First-principles data

- LiSmP4O12 [C2/c]: DFT-HSE06 ion-clamped dielectric constant 2.54, refr. index 1.59, birefringence magnitude 0.015, normal-incidence reflectivity from ε_∞ 0.052, electronic polarisability 18.3 Å³ per formula unit
- ilmenite sodium metaantimonate [R-3], T/K = 300: DFT-r2SCAN cutoff frequency for 50% of the phonon heat transport in 100 nm grains 87 1/cm, cutoff frequency for 90% of the phonon heat transport in 100 nm grains 206 1/cm